DFT results

When tetragonal gadolinium cobalt germanide GdCoGe3 [#107] is calculated with HSE06 hybrid DFT, the lowest q = 0 optical phonon frequency ν_opt (minus sign if imaginary) is 95.21 1/cm. When tetragonal intermetallic V3NbNi2 [#123] is calculated with DFT (PBEsol), the lowest q = 0 optical phonon frequency ν_opt (minus sign if imaginary) is 94.65 1/cm. When orthorhombic Li2GeSe3 [#44] is calculated with PET-OMat-S (machine-learned potential), the lowest q = 0 optical phonon frequency ν_opt (minus sign if imaginary) is 51.14 1/cm. When hexagonal zirconium manganese aluminum silicide Zr3MnAl3Si2 [#189] is calculated with HSE06 hybrid DFT, the lowest q = 0 optical phonon frequency ν_opt (minus sign if imaginary) is 152.2 1/cm. When hexagonal Ba2TlPCl2 [#187] (uniaxial [1-100] strain of -1.5%) is calculated with DFT (PBEsol), the lowest q = 0 optical phonon frequency ν_opt (minus sign if imaginary) is 26.27 1/cm. When Hf2TiN [Cmmm] is calculated with HSE12s, the lowest q = 0 optical phonon frequency ν_opt (minus sign if imaginary) is 107.1 1/cm. We ran SevenNet-0 (machine-learned potential) on Rb2PdPtO4 [Amm2] and found that its lowest q = 0 optical phonon frequency ν_opt (minus sign if imaginary) is 58.11 1/cm. We ran DFT-LDA on LiZrRhSi [F-43m] and found that its lowest q = 0 optical phonon frequency ν_opt (minus sign if imaginary) is 223.3 1/cm. When hexagonal KBaGeO3F [#187] is calculated with SevenNet-0 (machine-learned potential), the lowest q = 0 optical phonon frequency ν_opt (minus sign if imaginary) is -74.95 1/cm. We ran PET-OMat-S (machine-learned potential) on orthorhombic gallium niobium oxide GaNbO4 [#30] and found that its lowest q = 0 optical phonon frequency ν_opt (minus sign if imaginary) is 106.8 1/cm. When tetragonal lead titanium tantalum oxide Pb2TiTaO6 [#123] is calculated with MACE-MPA-0 (machine-learned potential), the lowest q = 0 optical phonon frequency ν_opt (minus sign if imaginary) is -36.30 1/cm. We ran r2SCAN meta-GGA on tetragonal intermetallic ZrCdMg2 [#123] and found that its lowest q = 0 optical phonon frequency ν_opt (minus sign if imaginary) is 117.5 1/cm. We ran PET-OMat-S (machine-learned potential) on monoclinic titanium tungsten palladium silicide TiWPd2Si2 [#11] and found that its lowest q = 0 optical phonon frequency ν_opt (minus sign if imaginary) is 75.05 1/cm. When trigonal gallium tin oxide GaSnO3 [#162] is calculated with DFT (PBEsol), the lowest q = 0 optical phonon frequency ν_opt (minus sign if imaginary) is 113.1 1/cm, the ⟨ε∞⟩ is 4.599 and the directionally averaged long-wavelength refractive index is 2.144. When MnSi2 [P4/mmm] is calculated with r2SCAN meta-GGA, the lowest q = 0 optical phonon frequency ν_opt (minus sign if imaginary) is 219.8 1/cm. When cubic intermetallic TiNiCu2 [#216] is calculated with DFT (PBEsol), the lowest q = 0 optical phonon frequency ν_opt (minus sign if imaginary) is 152.3 1/cm. We ran HSE06 hybrid DFT on Ir7Ag [Fm-3m] and found that its lowest q = 0 optical phonon frequency ν_opt (minus sign if imaginary) is 68.85 1/cm. We ran DFT (PBEsol) on orthorhombic intermetallic HfRuGa2 [#63] and found that its lowest q = 0 optical phonon frequency ν_opt (minus sign if imaginary) is -50.97 1/cm. We ran DFT (PBEsol) on Rh6AgAuZn4 [I4/mmm] and found that its lowest q = 0 optical phonon frequency ν_opt (minus sign if imaginary) is 61.30 1/cm. We ran r2SCAN meta-GGA on Ti3SnN [Cmcm] and found that its lowest q = 0 optical phonon frequency ν_opt (minus sign if imaginary) is 99.92 1/cm. When cubic intermetallic MgPd2Ag [#216] is calculated with MACE-MPA-0 (machine-learned potential), the lowest q = 0 optical phonon frequency ν_opt (minus sign if imaginary) is 105.8 1/cm. When tetragonal intermetallic HfAu8 [#139] is calculated with MACE-MPA-0 (machine-learned potential), the lowest q = 0 optical phonon frequency ν_opt (minus sign if imaginary) is 45.90 1/cm. We ran DFT (PBEsol) on tetragonal potassium niobium oxide K3NbO8 [#121] and found that its lowest q = 0 optical phonon frequency ν_opt (minus sign if imaginary) is 26.97 1/cm, its ⟨ε∞⟩ is 2.810, its directionally averaged long-wavelength refractive index is 1.676 and its birefringence Δn (ne − no) is -0.004. When monoclinic potassium gold copper selenide K2AuCuSe2 [#12] is calculated with SG4, the lowest q = 0 optical phonon frequency ν_opt (minus sign if imaginary) is 23.60 1/cm.